First-principles data

a W3Mo2(110) slab (#12) (12.6 Å film) was studied in EAM (force field), where its E_surf equals 2.62 J m-2.
Within DFT-PBE, Ge_Si^{×} (site 7 of 9) in GeSi9 (#8) (30-atom cell, Si-rich) is found to have a formation enthalpy of -0.03 eV.
A freestanding sheet of WTe2 (tungsten ditelluride) (#160) (2 layers) was studied in PBE0@PBE, where its calculated E_gap equals 2.11 eV. As measured, WTe2 (1T', 6-layer polytype) has a band gap of 0.06 eV (quantum spin Hall monolayer on bilayer graphene/6H-SiC, ARPES).
The (010) surface of orthorhombic ZnSiN2 (Pna21) (12.6 Å film) was studied in PBE+D3(BJ), where its ionization energy equals 6.00 eV.
Within DFT-r2SCAN, a MnNiAl2(110) slab (#123) (9.9 Å film) is found to have a vacuum work function of 4.58 eV.
Within r2SCAN+rVV10, a TiNbC2(10-10) slab (#166) (4.5 Å film) is found to have a D(E) averaged from about 0.2 eV below to about 0.2 eV above E_F of 0.635 states/eV per atom.
Within DFT-PBEsol, Zr_Ta (6-fold site) in Ti3Ta3Al2C4 (#164) (1 in 12) is found to have a D(E) averaged from about 0.4 eV below to about 0.4 eV above E_F of 0.312 states/eV per atom.
Within DFT-r2SCAN, Li2TaNbO6 (R3) is found to have an E_f of -2.87 eV per atom.
In_Si in orthorhombic silicon disulfide (#72) (1 in 16) was studied in r2SCAN+D3(BJ), where its cell parameter a equals 5.420 Å, its unit-cell parameter b equals 9.736 Å, its cell length c equals 5.582 Å, its ⟨d⟩ from the doped site to its 4 NNs equals 2.449 Å and its volume change per atom equals 1.166 %.
Within DFT-PBE, a (001)-oriented surface of PdTe2 (palladium ditelluride) (#205) (16.9 Å film) (remark: doubtful: the k-mesh, or the interpolation on it, may be too coarse) is found to have a vacuum work function of 4.67 eV.
Within PW91, a neutral Ni-on-As antisite in nickeline (NiAs) (P63/mmc) (32-atom cell, As-rich) (remark: doubtful: it includes the strain energy of another functional's geometry) is found to have a formation enthalpy of 1.40 eV.
Within DFT (LDA), a neutral Sc vacancy in ScAlN2 (P4/mmm) (64-atom cell, from the pure elements) (remark: doubtful: it includes the strain energy of another functional's geometry) is found to have a formation enthalpy of 9.39 eV.
a Ga3P2As(110) slab (#36) (7.6 Å film) was studied in DFT-PBE, where its calculated direct gap E_g,dir equals 1.791 eV.
Y_Zr (site 1 of 2) in HfZr4O10 (#139) (25% Y) was studied in DFT-PBEsol (remark: doubtful), where its total magnetic moment per cell equals 0.399 Bohr magnetons and its largest local magnetic moment (spin contribution) equals 0.095 Bohr magnetons.
Nb2WMo2 (Fmm2) was studied in MACE-MPA-0 (machine-learned potential) (remark: without LO-TO splitting), where its highest optical phonon frequency at Γ equals 233 cm⁻¹.
InGaSb2 (P3m1) was studied in DFT-PBEsol, where its cell parameter a equals 4.455 Å and its cell length c equals 7.356 Å.
The (110) surface of TaC (F-43m) (5.0 Å film) was studied in DFT-PBEsol, where its vacuum work function equals 4.10 eV. Experiment gives TaC (Fm-3m) a work function of 3.8 eV.
a FeB-type zirconium monosilicide(100) slab (13.9 Å film) was studied in DFT (LDA) (remark: doubtful: it includes the strain energy of another functional's geometry), where its E_surf equals 2.69 J m-2.
V_Na^{×} in NaBiF6 (sodium hexafluorobismuthate) (#225) (32-atom cell) was studied in DFT-HSE06 (remark: doubtful), where its total magnetic moment per cell equals 1 Bohr magnetons.
Within DFT-PBE, a sheet of CaMg2I6 is found to have an electron affinity (EA) of 2.54 eV.
LiTiO2 (#123) was studied in AM05 (remark: doubtful: it includes the strain energy of another functional's geometry), where its E_f equals -2.60 eV per atom.
Within DFT-PBEsol, the (100) surface of TiVGeSi3 (C2) (6.2 Å film) is found to have an E_surf of 2.04 J m-2.
Within DFT-PBEsol, a MgHg2(100) slab (#139) (9.5 Å film) is found to have a vacuum work function of 4.04 eV.
A sheet of 2H-SnS2 (P-3m1) (1 layer) was studied in PBE+D3 (remark: doubtful: it includes the strain energy of another functional's geometry), where its E_f equals -0.41 eV per atom.
Within DFT-r2SCAN, zinc-blende aluminum arsenide (#216) is found to have a calculated E_gap of 1.80 eV. Experimentally, it has a band gap of 2.15 eV (zincblende, 300 K, indirect, excitonic gap, photoluminescence).
A (110) slab of TaNbTc2 (about 9 Å thick) was studied in DFT-PBEsol, where its D(E) averaged from about 0.2 eV below to about 0.2 eV above E_F equals 0.827 states/eV per atom.
a β-molybdenum disilicide(11-20) slab (#180) (8.4 Å film) was studied in r2SCAN+D3(BJ), where its vacuum work function equals 4.34 eV. In experiments on MoSi2 (I4/mmm), the work function is 4.73 eV.
In3Ga2As5 (Imm2) was studied in DFT-PBEsol, where its K_0 equals 60 GPa.
Within DFT-PBEsol, Hf_Zr (site 3 of 3) in Zr5C2N3 (#166) (20% Hf) is found to have a cell parameter a of 3.248 Å, a cell length c of 39.77 Å, a ⟨d⟩ from the doped site to its 6 NNs of 2.241 Å and a volume change per atom of -0.740 %.
a PtCoSi4(11-20) slab (#166) (5.8 Å film) was studied in DFT-PBE (remark: doubtful: it includes the strain energy of another functional's geometry), where its E_surf equals 1.39 J m-2.
Within DFT-HSE06, a sheet of VCrBr6 is found to have a largest local magnetic moment (spin contribution) of 3.098 Bohr magnetons.
Within BLYP, Mn_Fe in LiFeP (#129) (1 in 8) (remark: doubtful: it includes the strain energy of another functional's geometry) is found to have a substitution energy of 0.18 eV.